[transition-state theory on rev-vdW-DF2//r2SCAN+rVV10] clean TiN(100) surface, reaction [C5H7O2]* + Mo(C6H6)2 → [C5H7O2]Mo(C6H6)* + C6H6 at a full inhibitor layer of acetylacetone (enol) (bound by Hacac → C5H7O2* + ½ H2; 3.4 per nm²), less one molecule per cell,, lateral cell area 1.78 nm², under 10 Pa of gas (remark: not checked against measurements; a structure isn't fully relaxed; the top may be a constrained point on the way into the layer; with estimated vibrations): log10 of the reaction probability at 250 °C = -13.3